[PET-OMAD-S (machine-learned potential)] Cd4SSe2Te (space group I-42m, #121) (remark: without LO-TO splitting): highest phonon wavenumber at q = 0 (without LO–TO splitting) = 262 1/cm